Calculated properties

Task: estimate the ωB97M-V//ωB97X-D3(BJ) result for the gas-phase dissociative ionization e⁻ + SnMe3(CH2Ph) → SnMe3 + CH2Ph⁺ + 2 e⁻ (remark: not checked against measurements).
Answer: reaction threshold energy from thermochemistry at 0 K 9.71 eV

Q: What does ωB97M-V//ωB97X-D3(BJ) give for the gas-phase dissociative ionization e⁻ + SnMeCl → SnMe + Cl⁺ + 2 e⁻ (remark: not checked against measurements)?
A: The reaction threshold energy from thermochemistry at 0 K is 16.98 eV.

Q: What does r2SCAN-D4//ωB97X-D3(BJ) give for the gas-phase dissociative electron attachment e⁻ + Mg(OEt)2 → Mg(OEt) + OEt⁻ (remark: not checked against measurements)?
A: The reaction threshold energy from thermochemistry at 0 K is 2.23 eV.

Q: What does B2GP-PLYP-D3(BJ)//ωB97X-D3(BJ) give for O⁺ fragment ion production via e⁻ + AsO₂(OH) → AsO(OH) + O⁺ + 2e⁻ in the gas phase (remark: not checked against measurements)?
A: The reaction threshold energy from thermochemistry at 0 K is 16.46 eV.

Q: What does ωB97M-V//ωB97X-D3(BJ) give for electron-impact ion-pair formation from gas-phase NSi₂H₆ yielding rearranged SiH₃N⁺ and the SiH₃⁻ anion (parent molecule: disilylaminyl radical) (remark: not checked against measurements)?
A: The reaction threshold energy from thermochemistry at 0 K is 9.59 eV.

Task: estimate the PBE0-D3(BJ)//ωB97X-D3(BJ) result for the gas-phase dissociative electron attachment e⁻ + Ni(CO)3(CNMe) → Ni(CO)3⁻ + CNMe (CNMe: methyl isocyanide) (remark: not checked against measurements; the double hybrid and the other functionals disagree).
Answer: reaction threshold energy from thermochemistry at 0 K 0.06 eV

Task: estimate the ωB97M-V//ωB97X-D3(BJ) result for the gas-phase ion-pair formation e⁻ + SnMe3(dmae) → SnMe2(dmae)⁺ + CH3⁻ + e⁻ (dmae: 2-dimethylaminoethoxo) (remark: not checked against measurements).
Answer: reaction threshold energy from thermochemistry at 0 K 7.71 eV

Q: What does B2GP-PLYP-D3(BJ)//ωB97X-D3(BJ) give for the gas-phase dissociative electron attachment e⁻ + BOBr → BBr + O⁻ (remark: not checked against measurements)?
A: The reaction threshold energy from thermochemistry at 0 K is 7.01 eV.

Q: What does r2SCAN-D4//ωB97X-D3(BJ) give for neutral loss of CO on electron ionization of gaseous Ru(CO)₂(PF₃) (products: Ru(CO)(PF₃)⁺ + CO + 2 e⁻) (remark: not checked against measurements)?
A: The reaction threshold energy from thermochemistry at 0 K is 9.32 eV.

Q: What does CCSD(T)//ωB97X-D3(BJ) give for dissociative electron capture by gaseous SO₂F₂ to give SO₂F + F⁻ (remark: not checked against measurements)?
A: The reaction threshold energy from thermochemistry at 0 K is 1.20 eV.

Task: estimate the r2SCAN-D4//ωB97X-D3(BJ) result for the gas-phase dissociative ionization e⁻ + AlMe3(OH2) → AlMe3⁺ + H2O + 2 e⁻ (remark: not checked against measurements).
Answer: reaction threshold energy from thermochemistry at 0 K 9.35 eV

Task: estimate the PBE0-D3(BJ)//ωB97X-D3(BJ) result for the gas-phase dissociative ionization e⁻ + Si2H5(NiPr2) → SiH3SiH2N(CH(CH3)2)CHCH3⁺ + CH3 + 2 e⁻ (parent molecule: (diisopropylamino)disilane) (remark: not checked against measurements).
Answer: reaction threshold energy from thermochemistry at 0 K 8.40 eV

Task: estimate the ωB97M-V//ωB97X-D3(BJ) result for the gas-phase dissociative ionization e⁻ + SnMe3(Me-amd) → SnMe3⁺ + Me-amd + 2 e⁻ (Me-amd: N,N'-dimethylacetamidinato) (remark: not checked against measurements).
Answer: reaction threshold energy from thermochemistry at 0 K 9.45 eV

Q: What does CCSD(T)//ωB97X-D3(BJ) give for dissociative electron capture by gaseous RhCl₂Br to give RhCl₂ + Br⁻ (remark: not checked against measurements; a ground state's spin is unsure)?
A: The reaction threshold energy from thermochemistry at 0 K is -1.61 eV.

Q: What does ωB97M-V//ωB97X-D3(BJ) give for the gas-phase dissociative electron attachment e⁻ + AlH(OtBu) → AlH + OtBu⁻ (remark: not checked against measurements)?
A: The reaction threshold energy from thermochemistry at 0 K is 1.55 eV.

Task: estimate the PBE0-D3(BJ)//ωB97X-D3(BJ) result for the gas-phase dissociative electron attachment e⁻ + dmbd → CH3C(CH2)CCH2 + CH3⁻ (parent molecule: 2,3-dimethyl-1,3-butadiene) (remark: not checked against measurements).
Answer: reaction threshold energy from thermochemistry at 0 K 3.78 eV

Q: What does r2SCAN-D4//ωB97X-D3(BJ) give for the gas-phase ion-pair formation e⁻ + Pd(allyl)(OH) → Pd(allyl)⁺ + OH⁻ + e⁻ (remark: not checked against measurements)?
A: The reaction threshold energy from thermochemistry at 0 K is 8.33 eV.

Q: What does CCSD(T)//ωB97X-D3(BJ) give for the formation of the MoCl₃(NH₂)⁺/Cl⁻ ion pair in electron collisions with free MoCl₄(NH₂) molecules (remark: not checked against measurements; some of this molecule's thresholds have a large triples correction)?
A: The reaction threshold energy from thermochemistry at 0 K is 6.96 eV.

Q: What does r2SCAN-D4//ωB97X-D3(BJ) give for the gas-phase EI fragmentation TiO(OH) + e⁻ → [Ti(OH)]⁺ + O + 2e⁻ (remark: not checked against measurements; an electronic state is unsure)?
A: The reaction threshold energy from thermochemistry at 0 K is 13.48 eV.

Q: What does B2GP-PLYP-D3(BJ)//ωB97X-D3(BJ) give for the gas-phase dissociative ionization e⁻ + Ti(MeCp)Br3 → TiBr3 + MeCp⁺ + 2 e⁻ (remark: not checked against measurements; a ground state's spin is unsure)?
A: The reaction threshold energy from thermochemistry at 0 K is 11.59 eV.

Q: What does B2GP-PLYP-D3(BJ)//ωB97X-D3(BJ) give for the gas-phase dissociative electron attachment e⁻ + RhCp(CO)(PMe3) → Rh(CO)(PMe3)⁻ + Cp (remark: not checked against measurements)?
A: The reaction threshold energy from thermochemistry at 0 K is 2.56 eV.

Task: estimate the CCSD(T)//ωB97X-D3(BJ) result for the gas-phase dissociative electron attachment e⁻ + AlH(iBu) → AlH + iBu⁻ (remark: not checked against measurements).
Answer: reaction threshold energy from thermochemistry at 0 K 1.66 eV

Q: What does B2GP-PLYP-D3(BJ)//ωB97X-D3(BJ) give for the gas-phase dissociative electron attachment e⁻ + GeMe3(NHMe) → GeMe2(NHMe) + CH3⁻ (remark: not checked against measurements)?
A: The reaction threshold energy from thermochemistry at 0 K is 3.31 eV.

Q: What does CCSD(T)//ωB97X-D3(BJ) give for the gas-phase dissociative electron attachment e⁻ + TaCl(OEt) → TaCl + OEt⁻ (remark: not checked against measurements; a ground state's spin is unsure)?
A: The reaction threshold energy from thermochemistry at 0 K is 3.82 eV.

Task: estimate the PBE0-D3(BJ)//ωB97X-D3(BJ) result for gas-phase negative ion formation via e⁻ + BClBr₂ → BClBr⁻ + Br (remark: not checked against measurements).
Answer: reaction threshold energy from thermochemistry at 0 K 2.89 eV

Q: What does B2GP-PLYP-D3(BJ)//ωB97X-D3(BJ) give for the gas-phase dissociative ionization e⁻ + InMe2(SiMe3) → InMe2 + SiMe3⁺ + 2 e⁻ (remark: not checked against measurements)?
A: The reaction threshold energy from thermochemistry at 0 K is 8.82 eV.

Q: What does B2GP-PLYP-D3(BJ)//ωB97X-D3(BJ) give for the gas-phase dissociative electron attachment e⁻ + Hf(NMe2)3(OEt) → Hf(NMe2)2(OEt)⁻ + NMe2 (remark: not checked against measurements)?
A: The reaction threshold energy from thermochemistry at 0 K is 3.91 eV.

Q: What does B2GP-PLYP-D3(BJ)//ωB97X-D3(BJ) give for gas-phase negative ion formation via e⁻ + RuO₃F₂ → RuO₂F₂⁻ + O (remark: not checked against measurements)?
A: The reaction threshold energy from thermochemistry at 0 K is -2.09 eV.

Q: What does CCSD(T)//ωB97X-D3(BJ) give for the gas-phase ion-pair formation e⁻ + RuBr2(CO)2 → RuBr(CO)2⁺ + Br⁻ + e⁻ (remark: not checked against measurements)?
A: The reaction threshold energy from thermochemistry at 0 K is 7.84 eV.

Task: estimate the ωB97M-V//ωB97X-D3(BJ) result for the formation of the MnF⁺/O⁻ ion pair in electron collisions with free MnOF molecules (remark: not checked against measurements; spin-contaminated).
Answer: reaction threshold energy from thermochemistry at 0 K 10.49 eV

Task: estimate the PBE0-D3(BJ)//ωB97X-D3(BJ) result for the gas-phase dissociative electron attachment e⁻ + Mo(EtCp)(CO)(NO) → Mo(CO)(NO) + EtCp⁻ (remark: not checked against measurements; the double hybrid and the other functionals disagree; a ground state's spin is unsure).
Answer: reaction threshold energy from thermochemistry at 0 K 2.82 eV

Task: estimate the PBE0-D3(BJ)//ωB97X-D3(BJ) result for the gas-phase dissociative electron attachment e⁻ + Me-amd → CH3NCNCH3⁻ + CH3 (parent molecule: the neutral radical of the N,N'-dimethylacetamidinato ligand) (remark: not checked against measurements).
Answer: reaction threshold energy from thermochemistry at 0 K 1.70 eV